Computed values

crystal & symmetry & system & method & remark & result \\
\hline
bare ($\bar{1}$11) surface of monoclinic HfO$_2$ & - & band of the symmetric C-H stretch of CH3 bonded to N (one mode per cell) at the reacting site after the step SiMe3(NMe2) → SiMe3* + NMe2*, 1.3 nm² surface cell & GGA-PBEsol & the product may have lower forms & mean length of the bonds involved in the stretch 1.109 Å \\
In-Ga-O in the amorphous phase (In:Ga at. ratio 3:1) & - & In atom (bonded to 6 O; to 5 O without the defect; 3.07 Å from the defect) at an O vacancy (charge +2; the missing O was bonded to 2 In and 1 Ga; nearest metals In at 2.1 Å, Ga at 2.4 Å, In at 2.8 Å, In at 3.1 Å and In at 3.5 Å) & HSE06 on r²SCAN geometries & such values missed their lab check, which had only other elements; a learned potential made the glass; includes a lasting rearrangement of the glass & ¹¹⁵In NQCC (C_Q) 232 MHz \\
molybdenum & #229 & Ti on Mo's site at the 1/2⟨111⟩ screw dislocation, Burgers vector b = 1/2⟨111⟩, ξ = ⟨111⟩, linear defect density of 1 per 8.1 Å & r²SCAN on PBEsol geometries & this method missed its lab check in other metals; only the best place tried, as it's hardly bound or is repelled & defect–dislocation interaction energy, with attraction counted as positive 0.04 eV \\
Mg at the coincidence-site-lattice (CSL) interface of Cu(111) and trigonal Ta$_2$N(0001) with Ta termination & - & one solute per 0.72 nm² of interface, lattice-matched at 13:9 surface cells with a 13.9° twist, mismatch strain of -1.2% and -1.2% taken up by Ta$_2$N & r²SCAN & not checked against measurements; an idealized interface, with no sites tried inside the Ta2N & E$_{seg}$ at the most favorable segregation site, relative to a substitutional site in bulk Cu (negative if bound) -0.13 eV \\
Ge-Ge bond oxidation by aqueous peracetic acid (Ge cluster model GeF$_3$-GeH$_3$) & - & 3 additional explicit water molecules, 1 M etchant, stepwise oxidation, alternative to the lowest pathway found & ωB97M-V/SMD//B3LYP-D4 & this method missed its lab check; ωB97M-V's barriers for Ge and SiGe are far above those from measured etch rates & activation free energy at 25 °C (largest rise from the reactants or any earlier minimum) 82.4 kJ mol⁻¹ \\
p(2×2) asymmetric-dimer reconstruction of clean Si(100) & - & F atom (in C2F3O2; bonded to C; one of 3 alike) of reacted CF3COOH (split into C2F3O2 (on Si) and H (on Si)), surface concentration Γ = 0.85 nm⁻² & HSE06 ΔSCF on r²SCAN+rVV10 geometries & not checked against measurements; other products may be lower & F 1s core-electron binding energy shift (ΔCEBE) relative to F bound to C in an isolated CF$_3$COOH molecule -2.14 eV \\
TiN & Fm-3m & F on N's site at the coherent twin boundary through the cations on (111) & r²SCAN & not checked against measurements; the reference site may not be converged & segregation energy at the site closest to the fault plane (negative = bound) -0.053 eV; Δγ per 1% of sites (dilute random solution estimate) 1.0 mJ/m² \\
In-Ga-O in the amorphous phase (In:Ga at. ratio 1:5) & - & Ga atom (bonded to 5 O; to 6 O without the defect; 2.49 Å from the defect) at an O vacancy (charge +2; the missing O was bonded to 1 In and 2 Ga; nearest metals Ga at 2.0 Å, In at 2.4 Å, Ga at 2.5 Å, Ga at 3.4 Å and Ga at 3.7 Å) & r²SCAN & not checked against measurements; a learned potential made the glass; the structure isn't a minimum in HSE06; includes a lasting rearrangement of the glass; without the cell's charged background, about 0.2 eV higher per unit of positive charge; with the core hole its sign may differ & Ga 1s binding energy shift in the initial-state approximation, relative to the Ga mean in the pristine film -0.07 eV; Ga 1s BE shift (initial state only, same atom, defective minus pristine) 0.07 eV \\
zinc monoxide & - & substitutional Rh on the Zn site, N↑ − N↓ equivalent to 1 μB at q = +2 and 2 μB at q = +1 & DD-r²SCAN & such values missed their lab check & ΔE$_{rel}$ at q = +2, initial geometry q = +1 0.95 eV; HR factor, q = +2, starting at the q = +1 geometry 25; ħΩ (charge +2, +2/+1 configuration coordinate) 34 meV; ΔE$_{rel}$ at q = +1, initial geometry q = +2 1.10 eV; HR factor, q = +1, starting at the q = +2 geometry 29; ħΩ (charge +1, +2/+1 configuration coordinate) 34 meV \\
Si$_2$N$_2$O (amorphous) & - & reaction Si-N + H2 → Si-H + H-N of one molecule with one Si-N bond, transition state at one 1.77 Å bond chosen for its low TS energy, attacked Si coordinated by 4 N, leaving N by 3 Si at 120° and 132° to that bond & r²SCAN+rVV10 & a learned potential made the glass; other bonds change too; the highest of 2 saddles & distance between the attacked Si and the leaving N 1.97 Å; internuclear distance r between the target silicon and the molecule's hydrogen atom that attacks it 2.10 Å; d(H_attacking–H_transferred) 1.68 Å; distance of the transferred hydrogen atom from the leaving nitrogen atom 1.03 Å \\
SnNb$_3$S$_6$ & #193 & geometry optimized at the r²SCAN level & HSE & - & mean Fermi velocity v$_F$ 4.57 ×10⁵ m/s \\
SiHCl3 adsorbed on Si-terminated C49-TiSi2(021) (axes a < c < b) & - & - & r²SCAN+rVV10//rev-vdW-DF2 & the same calculation in rev-vdW-DF2 missed its lab check on binding energies & Gibbs free energy change on adsorption (harmonic) at 200 °C and 10 Pa 0.85 eV; Gibbs free energy change on adsorption (harmonic) at 300 °C and 10 Pa 1.08 eV; Gibbs free energy change on adsorption (harmonic) at 400 °C and 10 Pa 1.31 eV \\
isolated slab with 5 metal-atom layers built from bulk P21/c ZrO$_2$ in the ($\bar{1}$11) orientation & - & H$_2$O uptake: 2 per 44 Å² per face & one-shot HSE06 on r²SCAN+rVV10 orbitals and geometries & not checked against measurements & relative energy (references: bulk monoclinic P21/c and free H$_2$O, 0 K) 60.9 meV per cation \\
amorphous Al2O3 with 7.2 F per nm² & - & C atom (bonded to H and 2 C) of intact adsorbed acetylacetone (enol), coverage 0.90 per nm² & PBEsol ΔSCF on r²SCAN+rVV10 geometries & its lab check passed, but had no case like this; one small patch, and a learned potential made the glass; the surface is metastable, as it has a lower form & C 1s BE (vs. E$_{vac}$ of the adsorbate-free surface, one-point calibration to experiment) 291.16 eV \\
amorphous InGaZnO4 of low density (5.24 g/cm³) & - & O atom (bonded to 3 In at 2.05 to 2.18 Å), defect-free, quenched sample 3 & r²SCAN & such values missed their lab check; a learned potential made the glass & ¹⁷O QCC (C_Q) 3.02 MHz; electric field gradient asymmetry parameter 0.81 \\
thermal ALD of CuAl2 on Al-terminated θ-CuAl2(001) from [CuCl]3, then Al(CH3)3, then H2 & - & doses: 10 Pa for 2 s then 100 Pa for 10 s then 100 Pa for 10 s, with 5 s purges & a mean-field microkinetic model on optB88-vdW//rev-vdW-DF2 (worse than guessing on published processes) & this model missed its lab check; growth from the precursor alone may be false; saturation is unsure, as dense layers rebuild the surface; growth, off the film's composition, with solid C favoured; the co-reactant alone keeps depositing its own metal & net Al GPC at 400 °C 2.6 atoms/nm²; net Cu GPC at 400 °C 0.25 atoms/nm² \\
dehydrated surface of amorphous SiO$_2$ bearing strained, exposed Si centers and 1.4 free OH groups per square nanometer & - & reaction aniline → NHPh* + H* (by N-H scission, opening one of the surface's Si-O bonds), 1.45 nm² slab cell, gas phase at 10 Pa & transition-state theory on r²SCAN+rVV10 & this method missed its lab check on sticking probabilities; one patch of a glass that a learned potential made; the product can fall back, so it assumes a further step that takes 1 s; the slab has a lower form & log10 of the net rate per site in s⁻¹ at 150 °C, for this reaction in the absence of competing ones 3.5; log10 of the net rate per site in s⁻¹ at 250 °C, for this reaction in the absence of competing ones 3.0; log10 of the net rate per site in s⁻¹ at 350 °C, for this reaction in the absence of competing ones 1.7; log10 of the net rate per site in s⁻¹ at 450 °C, for this reaction in the absence of competing ones -0.4 \\
cleavage of the Al–O bond by HCl in water for the AlF$_2$(H$_2$O)-OAl(OH)$_2$(H$_2$O) cluster model of Al$_2$O$_3$ & - & 3 additional explicit water molecules, 1 M preassociated etchant, incoming ligand binds to the metal first & ωB97M-V/SMD//B3LYP-D4 & this method missed its lab check; the metal has fewer neighbors than in many solids, so may react far more easily than its film; the metal may hold too few waters; ωB97M-V's barriers on metals are below measured ones; forms with a further bridge, which can be much lower, were left out & activation free energy at 25 °C (largest rise from the reactants or any earlier minimum) 44.6 kJ mol⁻¹; log10 of the Eyring rate constant per bond (s⁻¹) at 25 °C and 1 M preassociated etchant 5.0 \\
the aqueous equilibrium [Sn(OH)4(H2O)2] + C3H4O4 ⇌ [Sn(C3H2O4)(OH)2(H2O)2] + 2 H2O & - & ligand, in any protonation state: malonate & r²SCAN-D4/SMD//B3LYP-D4 with no outer waters & not checked against measurements, and ωB97M-V/SMD's mean absolute error on binding constants is 8.1 log units & log10(K$_{eq}$) at T = 25 °C 6.0 \\
Mo substituting for one Si atom in the top layer of the Co/Si-terminated CoSi(100) surface & - & - & rev-vdW-DF2 & this method missed its lab check on pure metals & seg. energy (ref. like site at depth 4.4 Å, negative favors this site) -0.07 eV \\
Kr–Sr pair (neutral atoms, isolated) & - & lowest-energy state found, with respect to the isolated atoms & scalar-relativistic ωB97M-V & not checked against measurements & E$_{int}$ at R = 2.2 Å 3.767 eV; E$_{int}$ at R = 2.4 Å 2.011 eV; E$_{int}$ at R = 2.6 Å 1.116 eV; E$_{int}$ at R = 2.8 Å 0.655 eV; E$_{int}$ at R = 3 Å 0.407 eV; E$_{int}$ at R = 3.25 Å 0.234 eV \\
SiO$_2$ on the (0001) and (000-1) surfaces of 4H-SiC & - & C atom (bonded to 1 C at 1.25 Å and 2 Si at 1.89 to 1.92 Å; bonded to the added C; 3.3 Å into the 4H-SiC from the interface at the Si face (0001) of 4H-SiC) at interstitial C (charge +2; 4.2 Å into the 4H-SiC from the interface at the Si face (0001) of 4H-SiC) in a stack & HSE & one small model of the interface & q_C (IAO, ground state) -0.31 e \\
clean Cu(111) & - & reaction HfCpCl3 → Hf(C5H5)Cl2* + Cl* (HfCpCl3 = trichloro(cyclopentadienyl)hafnium) at a full inhibitor layer of acetylacetone (enol) (bound by Hacac → C5H7O2* + ½ H2; 2.7 per nm²), less one molecule per cell,, 1.48 nm² slab cell, gas phase at 10 Pa & transition-state theory on optB88-vdW//r²SCAN+rVV10 & not checked against measurements; the inhibitors move aside, over an unknown barrier; the product can fall back, so it assumes a further step that takes 1 s; with estimated vibrations & log10 of the net rate per site in s⁻¹ at 150 °C, for this reaction in the absence of competing ones -3.7; log10 of the net rate per site in s⁻¹ at 250 °C, for this reaction in the absence of competing ones -5.6; log10 of the net rate per site in s⁻¹ at 350 °C, for this reaction in the absence of competing ones -6.9 \\
clean Ru(0001) & - & Si atom (in C2H6Si; bonded to 2 C, and to 3 Ru of the surface) of the adsorbed product of the step SiMe3* → SiMe2* + Me* (earlier: SiMe3(NMe2) dissociates at its bond to NMe2), surface concentration Γ = 0.99 nm⁻² & RPBE ΔSCF on r²SCAN+rVV10 geometries & its lab check passed, but had no case like this; the product may have lower forms & Si 2p3/2 binding energy (referenced to the Fermi level, calibrated to one measured line) 99.15 eV \\